When the titanium zinc cobalt nitride Ti4ZnCoN2 (space group Amm2) is calculated with r²SCAN, the average distance d_avg from Co to the 2 nearest atoms is 2.450 Å.